Computed values

formula; system; method; result
gas-phase HfF4 + AlH(CH3)2 ligand-exchange product complex before dissociation into HfHF3 and Al(CH3)2F; spin multiplicity 1; ωB97X-D3(BJ); "entropy at 298 K and 1 bar relative to the separated reactants -157.0 J/(mol K); F-Al distance (additional bond between the two reactants) 1.85 Å; F-Al Mayer bond order (additional bond between the two reactants) 0.53; total Hirshfeld charge on the first reactant's atoms -0.03 e"
pre-reactive complex for gas-phase ligand exchange between RhCl(PF3)2 and Al(CH3)3 to form Rh(CH3)(PF3)2 and Al(CH3)2Cl; spin multiplicity 1; ωB97X-D3(BJ); "entropy at 298 K and 1 bar relative to the separated reactants -194.8 J/(mol K); Rh-Al distance (additional bond between the two reactants) 2.40 Å; Rh-Al Mayer bond order (additional bond between the two reactants) 0.59; total Hirshfeld charge on the first reactant's atoms 0.01 e"
reactant complex of the gas-phase protolysis Ir(acac)3 + HCl → Ir(acac)2Cl + Hacac; "singlet; Hacac: acetylacetone (enol), acac: acetylacetonate"; ωB97X-D3(BJ); "entropy at 298 K and 1 bar relative to the separated reactants -121.5 J/(mol K); total Hirshfeld charge on the first reactant's atoms 0.08 e"
CoCl2···NH3 precursor complex on the gas-phase oxidative-addition pathway to CoH(NH2)Cl2; multiplicity = 4; ωB97X-D3(BJ); "entropy at 298 K and 1 bar relative to the separated reactants -108.9 J/(mol K); total Hirshfeld charge on the first reactant's atoms -0.30 e; net spin population on the first reactant's atoms 2.93"
reactant complex of the gas-phase ligand exchange Pt(MeCp)(CH3)3 + BCl3 → Pt(MeCp)(CH3)2Cl + BCl2CH3; spin multiplicity 1; ωB97X-D3(BJ); "entropy at 298 K and 1 bar relative to the separated reactants -201.3 J/(mol K); Pt-Cl distance (additional bond between the two reactants) 2.59 Å; Pt-Cl Mayer bond order (additional bond between the two reactants) 0.32; C-B distance (additional bond between the two reactants) 1.63 Å; C-B Mayer bond order (additional bond between the two reactants) 1.00; total Hirshfeld charge on the first reactant's atoms 0.24 e"
the reactant complex of the gas-phase protolysis AlCl3 + N2H4 → Al(NH2NH)Cl2 + HCl; singlet; ωB97X-D3(BJ); "entropy at 298 K and 1 bar relative to the separated reactants -154.0 J/(mol K); total Hirshfeld charge on the first reactant's atoms -0.33 e"
reactant complex of the gas-phase abstraction Al(CH3CH(CH3)O)(CH3)2 + OH → Al(CH3CH(CH3)O)(CH2)(CH3) + H2O; multiplicity = 2; ωB97X-D3(BJ); "entropy at 298 K and 1 bar relative to the separated reactants -142.5 J/(mol K); Al-O distance (additional bond between the two reactants) 1.72 Å; Al-O Mayer bond order (additional bond between the two reactants) 1.17; total Hirshfeld charge on the first reactant's atoms 0.26 e; net spin population on the first reactant's atoms 0.98"
product complex of the gas-phase protolysis MoH2Cp2 + N2H4 → MoH(NH2NH)Cp2 + H2; spin multiplicity 1; ωB97X-D3(BJ); "entropy at 298 K and 1 bar relative to the separated reactants -146.7 J/(mol K); total Hirshfeld charge on the first reactant's atoms 0.35 e"